Simulation summary

## HfO2/SiO2 on (001) Si0.75Ge0.25 coherently strained to silicon, O atom (bonded to 1 Si at 1.61 Å and 1 Sb at 1.96 Å with an angle of 151°; bonded to the added Sb; 0.1 Å into the amorphous SiO2 from the Si0.75Ge0.25/SiO2 interface at the channel's lower face) at a Si dangling bond (backed by two Ge and one O) with Sb in place of the Si (charge 0; at the Si0.75Ge0.25/SiO2 interface at the channel's lower face) in a stack
r2SCAN ΔSCF on HSE06 geometries results
remark: atoms' shifts narrowly missed their lab check; one small model of the interface; the alloy is an ordered stand-in
core-level O 1s binding-energy shift (relative to the same atom without the defect): -0.85 eV

## an isolated pair of neutral Ne and Os atoms, lowest electronic state found, relative to the separate atoms
scalar-relativistic LDA results
remark: not checked against measurements; lacks spin-orbit coupling, which matters here
interaction energy (0.9 Å apart): 125.2 eV
interaction energy (1 Å apart): 78.49 eV
interaction energy (1.1 Å apart): 49.05 eV
interaction energy (1.2 Å apart): 30.52 eV
interaction energy (1.3 Å apart): 19.03 eV
interaction energy (1.4 Å apart): 12.06 eV

## gaseous Ta(OH)2, name: dihydroxotantalum
ωB97X-D3(BJ) results
remark: a ground state's spin is unsure
Hirshfeld charge on the Ta atom: 0.31 e
Hirshfeld charge on each hydroxo ligand: -0.16 e
Hirshfeld spin population on the Ta atom: 1.00
Hirshfeld spin population on each hydroxo ligand: 0.00

## amorphous SiN:H network in which H makes up 20% of the atoms (Si44N62H26 cell), reaction Si-H + CH3OH → Si-OCH3 + H2 of one molecule with one Si-H bond, at one 1.47 Å bond picked for a low transition state, with the attacked Si bonded to 1 H and 3 N, and the leaving H to 1 Si, in the product
r2SCAN+rVV10 results
remark: the glass is a bond-switching model
Bader charge of the attacked Si: 3.11 e
Bader charge of the molecule's O: -1.38 e

## Pca2_1 HfO2 (010) slab in vacuum (6 cation layers), polar axis c, with 2 HCl taken up on each face per 26 Å² cell
LDA on r2SCAN+rVV10 geometries results
remark: not checked against measurements; sensitive to the arrangement of H
magnitude of the difference between its faces' vacuum levels: 0.00 eV

## amorphous InGaZnO4 of low density (5.53 g/cm³), Ga atom (bonded to 5 O; 3.40 Å from the defect) at an O vacancy holding one H (charge -1; as H on metal; the missing O was bonded to 1 Ga and 2 Zn; nearest metals Zn at 1.8 Å, Zn at 2.5 Å, Ga at 2.7 Å, Zn at 3.4 Å and Ga at 3.8 Å)
r2SCAN meta-GGA results
remark: such values missed their lab check; a learned potential made the glass; metals trap two of the electrons, and in HSE06 such forms are almost never as stable as charge +1
quadrupole coupling C_Q of ⁷¹Ga: -14.8 MHz
field-gradient asymmetry η: 0.78

## Sc/Ta co-substituted Pca2₁ HfO2 (Sc on 6.25% of cation sites, Ta on 6.25% of cation sites), stress-free, one quasi-random Hf28Sc2Ta2O64 cell
r2SCAN+rVV10 results
density: 10.209 g/cm³
effective polar phonon frequency: 312 cm-1

## gaseous Ru(CO)(PF3), name: carbonyl(trifluorophosphine)ruthenium
PBE0-D3(BJ)//ωB97X-D3(BJ) results
remark: not checked against measurements; a ground state's spin is unsure
vertical ionization energy: 7.57 eV
adiabatic ionization energy: 7.28 eV
vertical electron affinity: 1.11 eV
adiabatic electron affinity: 1.64 eV

## gas-phase ion-pair formation e⁻ + GeMe2(tBu) → GeMe2⁻ + tBu⁺ + e⁻
PBE0-D3(BJ)//ωB97X-D3(BJ) results
remark: not checked against measurements
thermochemical threshold energy at 0 K: 7.86 eV

## amorphous In-Ga-Zn-O (In:Ga:Zn = 5:1:6), O atom (bonded to 4 In; 2.81 Å from the defect) at an O vacancy holding one H (charge -1; as H on metal; the missing O was bonded to 2 In and 2 Zn; nearest metals Zn at 1.8 Å, In at 2.0 Å, Zn at 2.3 Å, In at 2.7 Å and In at 3.7 Å)
r2SCAN meta-GGA results
remark: not checked against measurements; a learned potential made the glass; it may ionize in a larger cell; metals trap two of the electrons, and in HSE06 such forms are almost never as stable as charge +1; without the cell's charged background, about 0.2 eV higher per unit of positive charge; with the core hole its sign may differ
initial-state O 1s binding-energy shift (relative to its element's mean in the defect-free film): -0.23 eV
initial-state O 1s binding-energy shift (relative to the same atom without the defect): -0.20 eV

## pristine AlN(10-10), Al atom (bonded to 3 Cl, and to 2 N and Al of the surface) of intact adsorbed AlCl3, coverage 1.08 per nm²
r2SCAN ΔSCF on r2SCAN+rVV10 geometries results
remark: not checked against measurements; at best metastable, as a reacted form is lower
core-level Al 2p3/2 binding-energy shift (relative to Al bonded to 3 Cl in gaseous AlCl3): -2.37 eV
initial-state part of the Al 2p3/2 shift (relative to Al bonded to 3 Cl in gaseous AlCl3): -0.66 eV
final-state (screening) part of the Al 2p3/2 shift (relative to Al bonded to 3 Cl in gaseous AlCl3): -1.71 eV

## amorphous In-Ga-Zn-O (In:Ga:Zn = 2:3:1), In atom (with a share of the trapped electrons; neighbours O at 2.32, 2.38 and 2.38 Å; nearest metal In at 3.21 Å; 2.25 Å from the defect) at an O vacancy holding one H (charge -1; as H on metal; the missing O was bonded to 2 In and 1 Ga; nearest metals Ga at 1.8 Å, In at 2.2 Å, In at 2.2 Å, Ga at 3.4 Å and In at 3.5 Å)
LAK ΔSCF on r2SCAN geometries results
remark: not checked against measurements; a learned potential made the glass; it may ionize in a larger cell; metals trap two of the electrons, and in HSE06 such forms are almost never as stable as charge +1; includes a lasting rearrangement of the glass; without the cell's charged background, about 0.2 eV higher per unit of positive charge
core-level In 3d binding-energy shift (relative to its element's mean in the defect-free film): -0.69 eV

## dehydrated a-SiO2 (strained, exposed Si sites, 1.4 free OH nm⁻²), O atom (in CHO2; bonded to C; accepting an H bond from O) of reacted HCOOH (split into CHO2 (on Si) and H (on O)), coverage 0.69 per nm²
PBEsol ΔSCF on r2SCAN+rVV10 geometries results
remark: not checked against measurements; one small patch, and a learned potential made the glass; the surface is metastable, as it has a lower form; other products may be lower
core-level O 1s binding-energy shift (relative to O bonded to C in gaseous HCOOH): -0.15 eV

## MgAl2O4 spinel [Fd-3m], Fe on Al's site
HSE06 hybrid DFT results
distance from the Fe atom to its nearest neighbour, O (charge +2): 1.85 Å
displacement of the Fe atom from the lattice site (charge +2): 0.00 Å
distance from the Fe atom to its nearest neighbour, O (charge +1): 1.88 Å
displacement of the Fe atom from the lattice site (charge +1): 0.00 Å
distance from the Fe atom to its nearest neighbour, O (charge 0): 2.00 Å
displacement of the Fe atom from the lattice site (charge 0): 0.00 Å

## single gas-phase pair of neutral Zr and Rh atoms, lowest electronic state found, relative to the separate atoms
scalar-relativistic r2SCAN results
remark: not checked against measurements; r2SCAN's free Zr atom has a configuration that isn't the lowest in CCSD(T)
interaction energy (1 Å apart): 181.5 eV
interaction energy (1.1 Å apart): 107.8 eV
interaction energy (1.2 Å apart): 63.61 eV
interaction energy (1.3 Å apart): 36.49 eV
interaction energy (1.4 Å apart): 19.59 eV
interaction energy (1.5 Å apart): 9.119 eV

## SrTiO3 with the perovskite structure, (110) film at +3% biaxial strain, space group Cc
r2SCAN+rVV10 results
remark: not checked against measurements
effective coordination number of Ti: 5.4
largest displacement of Ti from its ideal site: 0.18 Å
largest displacement of O from its ideal site: 0.14 Å

## second intermediate in the aqueous cleavage of the Si-O bond of Si(OSiH3)F2-OSiH3 (a cluster model of SiO2) by F⁻, 3 further explicit waters, etchant at 1 mol/L, associative path; at this point: adduct
B3LYP-D4/C-PCM results
Si-O distance (bond to the leaving group): 1.715 Å

## amorphous In-Ga-Zn oxide (In:Ga:Zn = 1:1:2), Ga atom (bonded to 4 O; 3.44 Å from the defect) at an O vacancy holding one H (charge +1; as H on metal; the missing O was bonded to 2 In and 2 Zn; nearest metals Zn at 1.9 Å, In at 2.1 Å, In at 2.5 Å, Zn at 3.0 Å and Ga at 3.4 Å)
r2SCAN meta-GGA results
remark: not checked against measurements; a learned potential made the glass; without the cell's charged background, about 0.2 eV higher per unit of positive charge; with the core hole its sign may differ
initial-state Ga 1s binding-energy shift (relative to its element's mean in the defect-free film): 0.26 eV
initial-state Ga 1s binding-energy shift (relative to the same atom without the defect): 0.14 eV

## bare Rh(111) slab, N atom (bonded to 2 C and Sn; one of 2 alike) of intact adsorbed Sn(NMe2)4, coverage 1.01 per nm²
r2SCAN ΔSCF on r2SCAN+rVV10 geometries results
remark: its lab check passed, but had no case like this; partly dissociated, with a bond stretched by over 18%; at best metastable, as a reacted form is lower
core-level N 1s binding energy (from the Fermi level, calibrated to one measured line): 397.16 eV

## a-Ta2O5 with a surface OH coverage of 4.7 per nm², reaction O-H* + RuCp2 → O-Ru(C5H5)* + CpH (RuCp2 = bis(cyclopentadienyl)ruthenium), 1.27 nm² cell, gas at 10 Pa
transition-state theory on rev-vdW-DF2//r2SCAN+rVV10 results
remark: not checked against measurements; one patch of a glass that a learned potential made; the slab has a lower form
Arrhenius activation energy of desorption of the gaseous product (250 °C): 1.22 eV
log10 of the rate constant of desorption of the gaseous product in s⁻¹ (250 °C): 6.4

## bond scission of adsorbed CF3CO that gives CCF3* and O* on iridium (111)
harmonic transition-state theory on rev-vdW-DF2 results
remark: this method missed its lab check on barriers
log10 of the forward rate constant in s⁻¹ (200 °C): -1.5
log10 of the forward rate constant in s⁻¹ (300 °C): 1.0
log10 of the forward rate constant in s⁻¹ (400 °C): 2.8
log10 of the backward rate constant in s⁻¹ (300 °C, per site at unit coverages): -3.1

## gas-phase ion-pair formation e⁻ + SiHMeCl2 → SiHMeCl⁺ + Cl⁻ + e⁻
ωB97M-V//ωB97X-D3(BJ) results
remark: not checked against measurements
thermochemical threshold energy at 0 K: 8.43 eV

## hydrolytic cleavage of the Si-Si bond of SiF3-SiH3 in liquid water (cluster model for Si), 3 further explicit waters, in pure water, associative path
ωB97M-V/C-PCM//B3LYP-D4 results
remark: this method missed its lab check
Gibbs energy of the reactant complex relative to the separated reactants (25 °C): 22.0 kJ/mol
Gibbs energy of the first transition state relative to the separated reactants (Si-O forms and H transfer, 25 °C): 54.2 kJ/mol
Gibbs energy of the intermediate relative to the separated reactants (adduct, 25 °C): 32.9 kJ/mol
Gibbs energy of the second transition state relative to the separated reactants (Si-Si breaks and 3 H transfers, 25 °C): 114.6 kJ/mol
Gibbs energy of the product complex relative to the separated reactants (25 °C): -77.9 kJ/mol

## clean Si(001)-(2×1) with one top-layer Ga neighbour that is not bonded to the reaction site, at the nearest like site, reaction SiH2Cl2(g) → SiHCl2* + H* (dissociative adsorption) at the two atoms of one dimer (bare Si and bare Si), 2.36 nm² cell
transition-state theory on rev-vdW-DF2//r2SCAN+rVV10 results
remark: r2SCAN+rVV10 missed its lab check on barriers
log10 of the rate of crossing the barrier in s⁻¹ (from the gas at 1 Torr, per free site, 400 °C): 1.8
log10 of the rate of crossing the barrier in s⁻¹ (from the gas at 1 Torr, per free site, 600 °C): 1.7
log10 of the rate of crossing the barrier in s⁻¹ (from the gas at 1 Torr, per free site, 800 °C): 1.7
log10 of the rate of crossing the barrier in s⁻¹ (from the gas at 1 Torr, per free site, 1000 °C): 1.7
log10 of the rate constant of crossing the barrier in s⁻¹ (from the adsorbed state, 400 °C): 8.8
log10 of the rate constant of crossing the barrier in s⁻¹ (from the adsorbed state, 600 °C): 9.5

## oxygen-deficient m-ZrO2, S.G. P21/c, 1.56% of the oxygen sublattice vacant without charge compensation, clamped to the polar phase's (001) plane at 0% biaxial strain, in its own lowest orientation, Zr32O63 cell
DFT (PBEsol) results
remark: not checked against measurements
shortest edge of the pseudocubic cell: 5.051 Å
middle edge of the pseudocubic cell: 5.255 Å
longest edge of the pseudocubic cell: 5.272 Å

## Cu [Fm-3m], Mn on Cu's site at the coherent twin boundary on (111)
r2SCAN meta-GGA results
remark: this method missed its lab check
change in the fault energy per 1% of sites (estimated for a dilute random solution): -0.3 mJ/m²

## periclase (magnesium monoxide), magnesium-site vacancy (VMg), charge 0, spin 1, about D4h symmetry, nucleus: O with 5 Mg at 2.14 to 2.23 Å, with the most spin, mean of 2 alike
DD-PBE0 on HSE06 geometries results
remark: HSE06, which gave the structure, may spread the hole too far
isotropic ¹⁷O hyperfine coupling a: -26.5 MHz
axial ¹⁷O hyperfine coupling b (A∥ = a + 2b): -62.5 MHz
quadrupole coupling eQVzz/h of ¹⁷O: -15.9 MHz
net spin on the atom (in its Voronoi cell): 0.850 electrons

## Ru(0001) with its terrace covered by 1.0 O per nm², etch step *Ru + *O → RuO(g) (the Ru is an adatom, and takes O from the terrace), 1.01 nm² cell
RPBE//r2SCAN+rVV10 results
remark: not checked against measurements; its electronic state is in doubt; the open-shell product is less sure
reaction energy (to the separated products): 4.25 eV
desorption energy of the gaseous product: 4.05 eV
desorption energy of the gaseous product (from its lowest adsorbed form found): 4.59 eV

## an isolated pair of neutral Rb and W atoms, lowest electronic state found, relative to the separate atoms
scalar-relativistic ωB97M-V results
remark: not checked against measurements
interaction energy (0.8 Å apart): 574.0 eV
interaction energy (0.9 Å apart): 357.7 eV
interaction energy (1 Å apart): 227.6 eV

## amorphous In-Ga-Zn oxide (In:Ga:Zn = 1:3:2), Zn atom (bonded to 4 O; 3.50 Å from the defect) (the higher in coupling of 2 such) at an O vacancy holding one H (charge -1; as H on metal; the missing O was bonded to 3 Ga; nearest metals Ga at 1.4 Å, In at 2.1 Å, Zn at 2.4 Å, Ga at 3.3 Å and Ga at 3.4 Å)
r2SCAN meta-GGA results
remark: such values missed their lab check; a learned potential made the glass; metals trap two of the electrons, and in HSE06 such forms are almost never as stable as charge +1; the sign means little, as η is near 1
quadrupole coupling C_Q of ⁶⁷Zn: 29.8 MHz
field-gradient asymmetry η: 0.91

## gas-phase dissociation GaMe2(OH) → GaMe(OH) + CH3
ωB97M-V//ωB97X-D3(BJ) results
remark: not checked against measurements
bond dissociation energy at 0 K: 3.18 eV

## the reaction dmap* + CH3OH* → Hdmap* + CH3O* on Ni(111), Hdmap: 1-dimethylamino-2-propanol, dmap: 1-dimethylamino-2-propoxide
RPBE//rev-vdW-DF2 results
remark: not checked against measurements
reaction energy (each species adsorbed separately): 0.13 eV